Calculated properties

With Boltzmann equation in r2SCAN, with Be's mass set to 37.2, we obtain for CuBe$_{2}$BS$_{4}$ [I$\bar{4}$2m, no. 121] (temperature: 300, mass of: Be, mass: 37.2) a directionally averaged κ$_{L}$ at 300 K from the r2SCAN phonon BTE with one element's mass altered of 18.65 W/mK, a r2SCAN Boltzmann-transport lattice thermal conductivity κ$_{l}$ along the best-conducting direction at 300 K after mass substitution on one element of 20.51 W/mK, a minimum over directions of the lattice thermal conductivity κ$_{l}$ at 300 K from r2SCAN Boltzmann transport with mass substitution on one element of 17.73 W/mK, a r2SCAN-BTE phonon thermal conductivity anisotropy factor (highest/lowest direction) at 300 K after changing the atomic mass of one element of 1.16, an isotopically pure average lattice thermal conductivity at 300 K (r2SCAN, BTE, one element's mass changed) of 18.89 W/mK and an average frequency-normalised phonon broadening at 300 K from Boltzmann transport in r2SCAN with a modified mass for one element of 1.03 %.
Calculations on YGa(BO$_{3}$)$_{2}$ [R$\bar{3}$, no. 148] (temperature: 300, grain: 20, mass of: Ga, mass: 27.0) with Boltzmann equation in r2SCAN, with Ga's mass set to 27 yield a directionally averaged κ$_{L}$ at 300 K from the r2SCAN phonon BTE with one element's mass altered of 10.40 W/mK, a r2SCAN Boltzmann-transport lattice thermal conductivity κ$_{l}$ along the best-conducting direction at 300 K after mass substitution on one element of 10.87 W/mK, a minimum over directions of the lattice thermal conductivity κ$_{l}$ at 300 K from r2SCAN Boltzmann transport with mass substitution on one element of 9.45 W/mK, a r2SCAN-BTE phonon thermal conductivity anisotropy factor (highest/lowest direction) at 300 K after changing the atomic mass of one element of 1.15, an isotopically pure average lattice thermal conductivity at 300 K (r2SCAN, BTE, one element's mass changed) of 10.48 W/mK and an average frequency-normalised phonon broadening at 300 K from Boltzmann transport in r2SCAN with a modified mass for one element of 1.48 %.
With Boltzmann equation in r2SCAN+rVV10, with Se's mass set to 32.1, we obtain for MoSeS (molybdenum sulfoselenide) [P$\bar{3}$m1, no. 164] (temperature: 300, mass of: Se, mass: 32.1) a directionally averaged κ$_{L}$ at 300 K from the r2SCAN phonon BTE with one element's mass altered of 56.99 W/mK, a r2SCAN Boltzmann-transport lattice thermal conductivity κ$_{l}$ along the best-conducting direction at 300 K after mass substitution on one element of 84.47 W/mK, a minimum over directions of the lattice thermal conductivity κ$_{l}$ at 300 K from r2SCAN Boltzmann transport with mass substitution on one element of 2.03 W/mK, a r2SCAN-BTE phonon thermal conductivity anisotropy factor (highest/lowest direction) at 300 K after changing the atomic mass of one element of 41.70, an isotopically pure average lattice thermal conductivity at 300 K (r2SCAN, BTE, one element's mass changed) of 68.27 W/mK and an average frequency-normalised phonon broadening at 300 K from Boltzmann transport in r2SCAN with a modified mass for one element of 0.20 %.
With Boltzmann equation in r2SCAN, with Ga's mass set to 45, we obtain for GaAl(BO$_{3}$)$_{2}$ [R$\bar{3}$, no. 148] (temperature: 300, grain: 20, mass of: Ga, mass: 45.0) a directionally averaged κ$_{L}$ at 300 K from the r2SCAN phonon BTE with one element's mass altered of 25.77 W/mK, a r2SCAN Boltzmann-transport lattice thermal conductivity κ$_{l}$ along the best-conducting direction at 300 K after mass substitution on one element of 26.35 W/mK, a minimum over directions of the lattice thermal conductivity κ$_{l}$ at 300 K from r2SCAN Boltzmann transport with mass substitution on one element of 24.62 W/mK, a r2SCAN-BTE phonon thermal conductivity anisotropy factor (highest/lowest direction) at 300 K after changing the atomic mass of one element of 1.07, an isotopically pure average lattice thermal conductivity at 300 K (r2SCAN, BTE, one element's mass changed) of 26.24 W/mK and an average frequency-normalised phonon broadening at 300 K from Boltzmann transport in r2SCAN with a modified mass for one element of 0.74 %.
Calculations on MgGeN2 [I-42d] (temperature: 300, mass of: Mg, mass: 9.0) with Boltzmann equation in r2SCAN, with Mg's mass set to 9 yield a directionally averaged κ$_{L}$ at 300 K from the r2SCAN phonon BTE with one element's mass altered of 73.35 W/mK, a r2SCAN Boltzmann-transport lattice thermal conductivity κ$_{l}$ along the best-conducting direction at 300 K after mass substitution on one element of 82.70 W/mK, a minimum over directions of the lattice thermal conductivity κ$_{l}$ at 300 K from r2SCAN Boltzmann transport with mass substitution on one element of 68.68 W/mK, a r2SCAN-BTE phonon thermal conductivity anisotropy factor (highest/lowest direction) at 300 K after changing the atomic mass of one element of 1.20, an isotopically pure average lattice thermal conductivity at 300 K (r2SCAN, BTE, one element's mass changed) of 86.36 W/mK and an average frequency-normalised phonon broadening at 300 K from Boltzmann transport in r2SCAN with a modified mass for one element of 0.25 %.
With Boltzmann equation in r2SCAN, with Y's mass set to 175, we obtain for KYMg$_{4}$S$_{6}$ [R$\bar{3}$m, no. 166] (temperature: 300, mass of: Y, mass: 175.0) a directionally averaged κ$_{L}$ at 300 K from the r2SCAN phonon BTE with one element's mass altered of 8.25 W/mK, a r2SCAN Boltzmann-transport lattice thermal conductivity κ$_{l}$ along the best-conducting direction at 300 K after mass substitution on one element of 11.30 W/mK, a minimum over directions of the lattice thermal conductivity κ$_{l}$ at 300 K from r2SCAN Boltzmann transport with mass substitution on one element of 2.16 W/mK, a r2SCAN-BTE phonon thermal conductivity anisotropy factor (highest/lowest direction) at 300 K after changing the atomic mass of one element of 5.24, an isotopically pure average lattice thermal conductivity at 300 K (r2SCAN, BTE, one element's mass changed) of 8.45 W/mK and an average frequency-normalised phonon broadening at 300 K from Boltzmann transport in r2SCAN with a modified mass for one element of 1.08 %.
With Boltzmann equation in r2SCAN, with Sb's mass set to 180.9, we obtain for ScSbO$_{4}$ [Cmmm, no. 65] (temperature: 300, mass of: Sb, mass: 180.9) a directionally averaged κ$_{L}$ at 300 K from the r2SCAN phonon BTE with one element's mass altered of 33.20 W/mK, a r2SCAN Boltzmann-transport lattice thermal conductivity κ$_{l}$ along the best-conducting direction at 300 K after mass substitution on one element of 52.20 W/mK, a minimum over directions of the lattice thermal conductivity κ$_{l}$ at 300 K from r2SCAN Boltzmann transport with mass substitution on one element of 18.78 W/mK, a r2SCAN-BTE phonon thermal conductivity anisotropy factor (highest/lowest direction) at 300 K after changing the atomic mass of one element of 2.78, an isotopically pure average lattice thermal conductivity at 300 K (r2SCAN, BTE, one element's mass changed) of 33.45 W/mK and an average frequency-normalised phonon broadening at 300 K from Boltzmann transport in r2SCAN with a modified mass for one element of 0.98 %.
With Boltzmann equation in r2SCAN+rVV10, with Li's mass set to 1, we obtain for Li$_{2}$BeGe [F$\bar{4}$3m, no. 216] (temperature: 300, mass of: Li, mass: 1.0) a directionally averaged κ$_{L}$ at 300 K from the r2SCAN phonon BTE with one element's mass altered of 13.54 W/mK, a r2SCAN Boltzmann-transport lattice thermal conductivity κ$_{l}$ along the best-conducting direction at 300 K after mass substitution on one element of 13.54 W/mK, a minimum over directions of the lattice thermal conductivity κ$_{l}$ at 300 K from r2SCAN Boltzmann transport with mass substitution on one element of 13.54 W/mK, a r2SCAN-BTE phonon thermal conductivity anisotropy factor (highest/lowest direction) at 300 K after changing the atomic mass of one element of 1.00, an isotopically pure average lattice thermal conductivity at 300 K (r2SCAN, BTE, one element's mass changed) of 15.76 W/mK and an average frequency-normalised phonon broadening at 300 K from Boltzmann transport in r2SCAN with a modified mass for one element of 1.45 %.
Calculations on KGaSi$_{7}$Te$_{12}$ [P1, no. 1] (temperature: 300, mass of: K, mass: 133.0) with Boltzmann equation in r2SCAN, with K's mass set to 133 yield a directionally averaged κ$_{L}$ at 300 K from the r2SCAN phonon BTE with one element's mass altered of 0.25 W/mK, a r2SCAN Boltzmann-transport lattice thermal conductivity κ$_{l}$ along the best-conducting direction at 300 K after mass substitution on one element of 0.29 W/mK, a minimum over directions of the lattice thermal conductivity κ$_{l}$ at 300 K from r2SCAN Boltzmann transport with mass substitution on one element of 0.23 W/mK, a r2SCAN-BTE phonon thermal conductivity anisotropy factor (highest/lowest direction) at 300 K after changing the atomic mass of one element of 1.25, an isotopically pure average lattice thermal conductivity at 300 K (r2SCAN, BTE, one element's mass changed) of 0.26 W/mK and an average frequency-normalised phonon broadening at 300 K from Boltzmann transport in r2SCAN with a modified mass for one element of 4.00 %.
Calculations on PtGe2O6 [P42/mnm] (temperature: 300, mass of: Pt, mass: 72.6) with Boltzmann equation in r2SCAN, with Pt's mass set to 72.6 yield a directionally averaged κ$_{L}$ at 300 K from the r2SCAN phonon BTE with one element's mass altered of 37.11 W/mK, a r2SCAN Boltzmann-transport lattice thermal conductivity κ$_{l}$ along the best-conducting direction at 300 K after mass substitution on one element of 44.27 W/mK, a minimum over directions of the lattice thermal conductivity κ$_{l}$ at 300 K from r2SCAN Boltzmann transport with mass substitution on one element of 33.53 W/mK, a r2SCAN-BTE phonon thermal conductivity anisotropy factor (highest/lowest direction) at 300 K after changing the atomic mass of one element of 1.32, an isotopically pure average lattice thermal conductivity at 300 K (r2SCAN, BTE, one element's mass changed) of 39.14 W/mK and an average frequency-normalised phonon broadening at 300 K from Boltzmann transport in r2SCAN with a modified mass for one element of 0.67 %.
With Boltzmann equation in r2SCAN+rVV10, with Si's mass set to 72.6, we obtain for Zn$_{3}$SiP$_{2}$Se$_{2}$ [P$\bar{4}$m2, no. 115] (temperature: 300, mass of: Si, mass: 72.6) a directionally averaged κ$_{L}$ at 300 K from the r2SCAN phonon BTE with one element's mass altered of 16.86 W/mK, a r2SCAN Boltzmann-transport lattice thermal conductivity κ$_{l}$ along the best-conducting direction at 300 K after mass substitution on one element of 19.06 W/mK, a minimum over directions of the lattice thermal conductivity κ$_{l}$ at 300 K from r2SCAN Boltzmann transport with mass substitution on one element of 12.48 W/mK, a r2SCAN-BTE phonon thermal conductivity anisotropy factor (highest/lowest direction) at 300 K after changing the atomic mass of one element of 1.53, an isotopically pure average lattice thermal conductivity at 300 K (r2SCAN, BTE, one element's mass changed) of 17.79 W/mK and an average frequency-normalised phonon broadening at 300 K from Boltzmann transport in r2SCAN with a modified mass for one element of 0.85 %.
With Boltzmann equation in r2SCAN+rVV10, with Se's mass set to 32.1, we obtain for zinc-blende CdSe [F-43m] (temperature: 300, mass of: Se, mass: 32.1) a directionally averaged κ$_{L}$ at 300 K from the r2SCAN phonon BTE with one element's mass altered of 9.03 W/mK, a r2SCAN Boltzmann-transport lattice thermal conductivity κ$_{l}$ along the best-conducting direction at 300 K after mass substitution on one element of 9.03 W/mK, a minimum over directions of the lattice thermal conductivity κ$_{l}$ at 300 K from r2SCAN Boltzmann transport with mass substitution on one element of 9.03 W/mK, a r2SCAN-BTE phonon thermal conductivity anisotropy factor (highest/lowest direction) at 300 K after changing the atomic mass of one element of 1.00, an isotopically pure average lattice thermal conductivity at 300 K (r2SCAN, BTE, one element's mass changed) of 9.45 W/mK and an average frequency-normalised phonon broadening at 300 K from Boltzmann transport in r2SCAN with a modified mass for one element of 1.18 %.
With Boltzmann equation in r2SCAN, with Ba's mass set to 39, we obtain for KBa$_{2}$GaO$_{4}$ [Pnma, no. 62] (temperature: 300, mass of: Ba, mass: 39.0) a directionally averaged κ$_{L}$ at 300 K from the r2SCAN phonon BTE with one element's mass altered of 1.69 W/mK, a r2SCAN Boltzmann-transport lattice thermal conductivity κ$_{l}$ along the best-conducting direction at 300 K after mass substitution on one element of 1.81 W/mK, a minimum over directions of the lattice thermal conductivity κ$_{l}$ at 300 K from r2SCAN Boltzmann transport with mass substitution on one element of 1.62 W/mK, a r2SCAN-BTE phonon thermal conductivity anisotropy factor (highest/lowest direction) at 300 K after changing the atomic mass of one element of 1.12, an isotopically pure average lattice thermal conductivity at 300 K (r2SCAN, BTE, one element's mass changed) of 1.70 W/mK and an average frequency-normalised phonon broadening at 300 K from Boltzmann transport in r2SCAN with a modified mass for one element of 4.93 %.
With Boltzmann equation in r2SCAN, with Si's mass set to 72.6, we obtain for zinc-blende Ge$_{0.5}$Si$_{0.5}$ [F$\bar{4}$3m, no. 216] (temperature: 300, mass of: Si, mass: 72.6) a directionally averaged κ$_{L}$ at 300 K from the r2SCAN phonon BTE with one element's mass altered of 79.43 W/mK, a r2SCAN Boltzmann-transport lattice thermal conductivity κ$_{l}$ along the best-conducting direction at 300 K after mass substitution on one element of 79.43 W/mK, a minimum over directions of the lattice thermal conductivity κ$_{l}$ at 300 K from r2SCAN Boltzmann transport with mass substitution on one element of 79.43 W/mK, a r2SCAN-BTE phonon thermal conductivity anisotropy factor (highest/lowest direction) at 300 K after changing the atomic mass of one element of 1.00, an isotopically pure average lattice thermal conductivity at 300 K (r2SCAN, BTE, one element's mass changed) of 88.36 W/mK and an average frequency-normalised phonon broadening at 300 K from Boltzmann transport in r2SCAN with a modified mass for one element of 0.32 %.
Calculations on Hf4O5N2 [I4cm] (temperature: 300, mass of: Hf, mass: 91.2) with Boltzmann equation in r2SCAN, with Hf's mass set to 91.2 yield a directionally averaged κ$_{L}$ at 300 K from the r2SCAN phonon BTE with one element's mass altered of 7.38 W/mK, a r2SCAN Boltzmann-transport lattice thermal conductivity κ$_{l}$ along the best-conducting direction at 300 K after mass substitution on one element of 7.71 W/mK, a minimum over directions of the lattice thermal conductivity κ$_{l}$ at 300 K from r2SCAN Boltzmann transport with mass substitution on one element of 7.22 W/mK, a r2SCAN-BTE phonon thermal conductivity anisotropy factor (highest/lowest direction) at 300 K after changing the atomic mass of one element of 1.07, an isotopically pure average lattice thermal conductivity at 300 K (r2SCAN, BTE, one element's mass changed) of 7.39 W/mK and an average frequency-normalised phonon broadening at 300 K from Boltzmann transport in r2SCAN with a modified mass for one element of 2.60 %.
With Boltzmann equation in r2SCAN, with Y's mass set to 175, we obtain for PbYBi$_{3}$Si$_{3}$O$_{13}$ [P6$_{3}$, no. 173] (temperature: 300, mass of: Y, mass: 175.0) a directionally averaged κ$_{L}$ at 300 K from the r2SCAN phonon BTE with one element's mass altered of 1.00 W/mK, a r2SCAN Boltzmann-transport lattice thermal conductivity κ$_{l}$ along the best-conducting direction at 300 K after mass substitution on one element of 1.02 W/mK, a minimum over directions of the lattice thermal conductivity κ$_{l}$ at 300 K from r2SCAN Boltzmann transport with mass substitution on one element of 0.99 W/mK, a r2SCAN-BTE phonon thermal conductivity anisotropy factor (highest/lowest direction) at 300 K after changing the atomic mass of one element of 1.03, an isotopically pure average lattice thermal conductivity at 300 K (r2SCAN, BTE, one element's mass changed) of 1.00 W/mK and an average frequency-normalised phonon broadening at 300 K from Boltzmann transport in r2SCAN with a modified mass for one element of 5.62 %.
Calculations on Ag$_{2}$PbO$_{2}$ (silver plumbite) [C2/c, no. 15] (temperature: 300, mass of: Ag, mass: 300.0) with Boltzmann equation in r2SCAN, with Ag's mass set to 300 yield a directionally averaged κ$_{L}$ at 300 K from the r2SCAN phonon BTE with one element's mass altered of 1.80 W/mK, a r2SCAN Boltzmann-transport lattice thermal conductivity κ$_{l}$ along the best-conducting direction at 300 K after mass substitution on one element of 2.40 W/mK, a minimum over directions of the lattice thermal conductivity κ$_{l}$ at 300 K from r2SCAN Boltzmann transport with mass substitution on one element of 1.14 W/mK, a r2SCAN-BTE phonon thermal conductivity anisotropy factor (highest/lowest direction) at 300 K after changing the atomic mass of one element of 2.10, an isotopically pure average lattice thermal conductivity at 300 K (r2SCAN, BTE, one element's mass changed) of 1.80 W/mK and an average frequency-normalised phonon broadening at 300 K from Boltzmann transport in r2SCAN with a modified mass for one element of 2.48 %.
Calculations on PtS [P42/mmc] (temperature: 300, mass of: S, mass: 79.0) with Boltzmann equation in r2SCAN, with S's mass set to 79 yield a directionally averaged κ$_{L}$ at 300 K from the r2SCAN phonon BTE with one element's mass altered of 52.78 W/mK, a r2SCAN Boltzmann-transport lattice thermal conductivity κ$_{l}$ along the best-conducting direction at 300 K after mass substitution on one element of 53.67 W/mK, a minimum over directions of the lattice thermal conductivity κ$_{l}$ at 300 K from r2SCAN Boltzmann transport with mass substitution on one element of 51.01 W/mK, a r2SCAN-BTE phonon thermal conductivity anisotropy factor (highest/lowest direction) at 300 K after changing the atomic mass of one element of 1.05, an isotopically pure average lattice thermal conductivity at 300 K (r2SCAN, BTE, one element's mass changed) of 53.83 W/mK and an average frequency-normalised phonon broadening at 300 K from Boltzmann transport in r2SCAN with a modified mass for one element of 0.28 %.
Calculations on ZnGa$_{2}$SnN$_{4}$ [I$\bar{4}$, no. 82] (temperature: 300, mass of: Sn, mass: 70.0) with Boltzmann equation in r2SCAN, with Sn's mass set to 70 yield a directionally averaged κ$_{L}$ at 300 K from the r2SCAN phonon BTE with one element's mass altered of 72.44 W/mK, a r2SCAN Boltzmann-transport lattice thermal conductivity κ$_{l}$ along the best-conducting direction at 300 K after mass substitution on one element of 73.01 W/mK, a minimum over directions of the lattice thermal conductivity κ$_{l}$ at 300 K from r2SCAN Boltzmann transport with mass substitution on one element of 72.16 W/mK, a r2SCAN-BTE phonon thermal conductivity anisotropy factor (highest/lowest direction) at 300 K after changing the atomic mass of one element of 1.01, an isotopically pure average lattice thermal conductivity at 300 K (r2SCAN, BTE, one element's mass changed) of 78.64 W/mK and an average frequency-normalised phonon broadening at 300 K from Boltzmann transport in r2SCAN with a modified mass for one element of 0.38 %.
With Boltzmann equation in r2SCAN, with Ba's mass set to 226, we obtain for BaCa2Sn3Te3O18 [P312] (temperature: 300, mass of: Ba, mass: 226.0) a directionally averaged κ$_{L}$ at 300 K from the r2SCAN phonon BTE with one element's mass altered of 5.20 W/mK, a r2SCAN Boltzmann-transport lattice thermal conductivity κ$_{l}$ along the best-conducting direction at 300 K after mass substitution on one element of 6.71 W/mK, a minimum over directions of the lattice thermal conductivity κ$_{l}$ at 300 K from r2SCAN Boltzmann transport with mass substitution on one element of 2.19 W/mK, a r2SCAN-BTE phonon thermal conductivity anisotropy factor (highest/lowest direction) at 300 K after changing the atomic mass of one element of 3.07, an isotopically pure average lattice thermal conductivity at 300 K (r2SCAN, BTE, one element's mass changed) of 5.30 W/mK and an average frequency-normalised phonon broadening at 300 K from Boltzmann transport in r2SCAN with a modified mass for one element of 0.96 %.
Calculations on RbZn$_{2}$InO$_{4}$ [R$\bar{3}$m, no. 166] (temperature: 300, mass of: Rb, mass: 39.1) with Boltzmann equation in r2SCAN, with Rb's mass set to 39.1 yield a directionally averaged κ$_{L}$ at 300 K from the r2SCAN phonon BTE with one element's mass altered of 12.77 W/mK, a r2SCAN Boltzmann-transport lattice thermal conductivity κ$_{l}$ along the best-conducting direction at 300 K after mass substitution on one element of 15.23 W/mK, a minimum over directions of the lattice thermal conductivity κ$_{l}$ at 300 K from r2SCAN Boltzmann transport with mass substitution on one element of 7.83 W/mK, a r2SCAN-BTE phonon thermal conductivity anisotropy factor (highest/lowest direction) at 300 K after changing the atomic mass of one element of 1.94, an isotopically pure average lattice thermal conductivity at 300 K (r2SCAN, BTE, one element's mass changed) of 13.11 W/mK and an average frequency-normalised phonon broadening at 300 K from Boltzmann transport in r2SCAN with a modified mass for one element of 1.76 %.
Calculations on InSiAsO$_{6}$ [P2/m, no. 10] (temperature: 300, mass of: As, mass: 28.1) with Boltzmann equation in r2SCAN, with As's mass set to 28.1 yield a directionally averaged κ$_{L}$ at 300 K from the r2SCAN phonon BTE with one element's mass altered of 20.22 W/mK, a r2SCAN Boltzmann-transport lattice thermal conductivity κ$_{l}$ along the best-conducting direction at 300 K after mass substitution on one element of 23.81 W/mK, a minimum over directions of the lattice thermal conductivity κ$_{l}$ at 300 K from r2SCAN Boltzmann transport with mass substitution on one element of 16.70 W/mK, a r2SCAN-BTE phonon thermal conductivity anisotropy factor (highest/lowest direction) at 300 K after changing the atomic mass of one element of 1.43, an isotopically pure average lattice thermal conductivity at 300 K (r2SCAN, BTE, one element's mass changed) of 20.29 W/mK and an average frequency-normalised phonon broadening at 300 K from Boltzmann transport in r2SCAN with a modified mass for one element of 0.77 %.
With Boltzmann equation in r2SCAN+rVV10, with S's mass set to 127.6, we obtain for BiCuS2 [Pnma] (temperature: 300, mass of: S, mass: 127.6) a directionally averaged κ$_{L}$ at 300 K from the r2SCAN phonon BTE with one element's mass altered of 2.00 W/mK, a r2SCAN Boltzmann-transport lattice thermal conductivity κ$_{l}$ along the best-conducting direction at 300 K after mass substitution on one element of 2.68 W/mK, a minimum over directions of the lattice thermal conductivity κ$_{l}$ at 300 K from r2SCAN Boltzmann transport with mass substitution on one element of 1.26 W/mK, a r2SCAN-BTE phonon thermal conductivity anisotropy factor (highest/lowest direction) at 300 K after changing the atomic mass of one element of 2.13, an isotopically pure average lattice thermal conductivity at 300 K (r2SCAN, BTE, one element's mass changed) of 2.01 W/mK and an average frequency-normalised phonon broadening at 300 K from Boltzmann transport in r2SCAN with a modified mass for one element of 3.02 %.
Calculations on Cs2ZnTe2 [Ibam] (temperature: 300, mass of: Cs, mass: 300.0) with Boltzmann equation in r2SCAN, with Cs's mass set to 300 yield a directionally averaged κ$_{L}$ at 300 K from the r2SCAN phonon BTE with one element's mass altered of 0.67 W/mK, a r2SCAN Boltzmann-transport lattice thermal conductivity κ$_{l}$ along the best-conducting direction at 300 K after mass substitution on one element of 1.17 W/mK, a minimum over directions of the lattice thermal conductivity κ$_{l}$ at 300 K from r2SCAN Boltzmann transport with mass substitution on one element of 0.33 W/mK, a r2SCAN-BTE phonon thermal conductivity anisotropy factor (highest/lowest direction) at 300 K after changing the atomic mass of one element of 3.54, an isotopically pure average lattice thermal conductivity at 300 K (r2SCAN, BTE, one element's mass changed) of 0.68 W/mK and an average frequency-normalised phonon broadening at 300 K from Boltzmann transport in r2SCAN with a modified mass for one element of 4.30 %.
Calculations on LuScH₂O₂ [#115] (temperature: 300, grain: 20, mass of: Sc, mass: 175.0) with Boltzmann equation in r2SCAN, with Sc's mass set to 175 yield a directionally averaged κ$_{L}$ at 300 K from the r2SCAN phonon BTE with one element's mass altered of 13.46 W/mK, a r2SCAN Boltzmann-transport lattice thermal conductivity κ$_{l}$ along the best-conducting direction at 300 K after mass substitution on one element of 14.08 W/mK, a minimum over directions of the lattice thermal conductivity κ$_{l}$ at 300 K from r2SCAN Boltzmann transport with mass substitution on one element of 12.22 W/mK, a r2SCAN-BTE phonon thermal conductivity anisotropy factor (highest/lowest direction) at 300 K after changing the atomic mass of one element of 1.15, an isotopically pure average lattice thermal conductivity at 300 K (r2SCAN, BTE, one element's mass changed) of 13.46 W/mK and an average frequency-normalised phonon broadening at 300 K from Boltzmann transport in r2SCAN with a modified mass for one element of 1.80 %.
Calculations on ordered W$_{0.5}$Mo$_{0.5}$S$_{2}$ [P$\bar{6}$m2, no. 187] (temperature: 300, mass of: W, mass: 96.0) with Boltzmann equation in r2SCAN+rVV10, with W's mass set to 96 yield a directionally averaged κ$_{L}$ at 300 K from the r2SCAN phonon BTE with one element's mass altered of 79.40 W/mK, a r2SCAN Boltzmann-transport lattice thermal conductivity κ$_{l}$ along the best-conducting direction at 300 K after mass substitution on one element of 117.40 W/mK, a minimum over directions of the lattice thermal conductivity κ$_{l}$ at 300 K from r2SCAN Boltzmann transport with mass substitution on one element of 3.42 W/mK, a r2SCAN-BTE phonon thermal conductivity anisotropy factor (highest/lowest direction) at 300 K after changing the atomic mass of one element of 34.29, an isotopically pure average lattice thermal conductivity at 300 K (r2SCAN, BTE, one element's mass changed) of 88.49 W/mK and an average frequency-normalised phonon broadening at 300 K from Boltzmann transport in r2SCAN with a modified mass for one element of 0.20 %.
With Boltzmann equation in r2SCAN, with Pt's mass set to 75, we obtain for CaPtO$_{3}$ [Cmcm, no. 63] (temperature: 300, mass of: Pt, mass: 75.0) a directionally averaged κ$_{L}$ at 300 K from the r2SCAN phonon BTE with one element's mass altered of 26.42 W/mK, a r2SCAN Boltzmann-transport lattice thermal conductivity κ$_{l}$ along the best-conducting direction at 300 K after mass substitution on one element of 44.70 W/mK, a minimum over directions of the lattice thermal conductivity κ$_{l}$ at 300 K from r2SCAN Boltzmann transport with mass substitution on one element of 13.62 W/mK, a r2SCAN-BTE phonon thermal conductivity anisotropy factor (highest/lowest direction) at 300 K after changing the atomic mass of one element of 3.28, an isotopically pure average lattice thermal conductivity at 300 K (r2SCAN, BTE, one element's mass changed) of 26.90 W/mK and an average frequency-normalised phonon broadening at 300 K from Boltzmann transport in r2SCAN with a modified mass for one element of 0.67 %.
With Boltzmann equation in r2SCAN+rVV10, with Zn's mass set to 9, we obtain for ZnAlAsSe [R3m] (temperature: 300, grain: 20, mass of: Zn, mass: 9.0) a directionally averaged κ$_{L}$ at 300 K from the r2SCAN phonon BTE with one element's mass altered of 45.13 W/mK, a r2SCAN Boltzmann-transport lattice thermal conductivity κ$_{l}$ along the best-conducting direction at 300 K after mass substitution on one element of 45.54 W/mK, a minimum over directions of the lattice thermal conductivity κ$_{l}$ at 300 K from r2SCAN Boltzmann transport with mass substitution on one element of 44.32 W/mK, a r2SCAN-BTE phonon thermal conductivity anisotropy factor (highest/lowest direction) at 300 K after changing the atomic mass of one element of 1.03, an isotopically pure average lattice thermal conductivity at 300 K (r2SCAN, BTE, one element's mass changed) of 48.93 W/mK and an average frequency-normalised phonon broadening at 300 K from Boltzmann transport in r2SCAN with a modified mass for one element of 0.52 %.
With Boltzmann equation in r2SCAN+rVV10, with Hg's mass set to 112.4, we obtain for ordered Hg$_{0.5}$Cd$_{0.5}$S [P$\bar{4}$m2, no. 115] (temperature: 300, mass of: Hg, mass: 112.4) a directionally averaged κ$_{L}$ at 300 K from the r2SCAN phonon BTE with one element's mass altered of 1.18 W/mK, a r2SCAN Boltzmann-transport lattice thermal conductivity κ$_{l}$ along the best-conducting direction at 300 K after mass substitution on one element of 1.24 W/mK, a minimum over directions of the lattice thermal conductivity κ$_{l}$ at 300 K from r2SCAN Boltzmann transport with mass substitution on one element of 1.05 W/mK, a r2SCAN-BTE phonon thermal conductivity anisotropy factor (highest/lowest direction) at 300 K after changing the atomic mass of one element of 1.18, an isotopically pure average lattice thermal conductivity at 300 K (r2SCAN, BTE, one element's mass changed) of 1.18 W/mK and an average frequency-normalised phonon broadening at 300 K from Boltzmann transport in r2SCAN with a modified mass for one element of 5.90 %.
With Boltzmann equation in r2SCAN, with Cu's mass set to 7, we obtain for LiCuBeSiS4 [I-4] (temperature: 300, mass of: Cu, mass: 7.0) a directionally averaged κ$_{L}$ at 300 K from the r2SCAN phonon BTE with one element's mass altered of 25.92 W/mK, a r2SCAN Boltzmann-transport lattice thermal conductivity κ$_{l}$ along the best-conducting direction at 300 K after mass substitution on one element of 29.90 W/mK, a minimum over directions of the lattice thermal conductivity κ$_{l}$ at 300 K from r2SCAN Boltzmann transport with mass substitution on one element of 23.93 W/mK, a r2SCAN-BTE phonon thermal conductivity anisotropy factor (highest/lowest direction) at 300 K after changing the atomic mass of one element of 1.25, an isotopically pure average lattice thermal conductivity at 300 K (r2SCAN, BTE, one element's mass changed) of 26.43 W/mK and an average frequency-normalised phonon broadening at 300 K from Boltzmann transport in r2SCAN with a modified mass for one element of 1.48 %.
With Boltzmann equation in r2SCAN+rVV10, with S's mass set to 79, we obtain for ReSeS (rhenium selenide sulfide) [P$\bar{1}$, no. 2] (temperature: 300, mass of: S, mass: 79.0) a directionally averaged κ$_{L}$ at 300 K from the r2SCAN phonon BTE with one element's mass altered of 24.41 W/mK, a r2SCAN Boltzmann-transport lattice thermal conductivity κ$_{l}$ along the best-conducting direction at 300 K after mass substitution on one element of 39.41 W/mK, a minimum over directions of the lattice thermal conductivity κ$_{l}$ at 300 K from r2SCAN Boltzmann transport with mass substitution on one element of 1.52 W/mK, a r2SCAN-BTE phonon thermal conductivity anisotropy factor (highest/lowest direction) at 300 K after changing the atomic mass of one element of 25.92, an isotopically pure average lattice thermal conductivity at 300 K (r2SCAN, BTE, one element's mass changed) of 24.95 W/mK and an average frequency-normalised phonon broadening at 300 K from Boltzmann transport in r2SCAN with a modified mass for one element of 0.30 %.
With Boltzmann equation in r2SCAN, with Pb's mass set to 118.7, we obtain for PbTa2O6 [C2/c] (temperature: 300, mass of: Pb, mass: 118.7) a directionally averaged κ$_{L}$ at 300 K from the r2SCAN phonon BTE with one element's mass altered of 4.62 W/mK, a r2SCAN Boltzmann-transport lattice thermal conductivity κ$_{l}$ along the best-conducting direction at 300 K after mass substitution on one element of 5.83 W/mK, a minimum over directions of the lattice thermal conductivity κ$_{l}$ at 300 K from r2SCAN Boltzmann transport with mass substitution on one element of 3.51 W/mK, a r2SCAN-BTE phonon thermal conductivity anisotropy factor (highest/lowest direction) at 300 K after changing the atomic mass of one element of 1.66, an isotopically pure average lattice thermal conductivity at 300 K (r2SCAN, BTE, one element's mass changed) of 4.63 W/mK and an average frequency-normalised phonon broadening at 300 K from Boltzmann transport in r2SCAN with a modified mass for one element of 2.11 %.